First-principles data

Calculations on Y3IrAl3Sn2 [P-62m] with r²SCAN yield an energy of formation of -0.86 eV/atom.